Simulation summary

Task: estimate the PBE+D3(BJ) result for NbWMo2S8 in Pmm2.
Answer: formation energy referenced to the Pmmn phases of WMoS4 and NbMoS4 1.736 meV/atom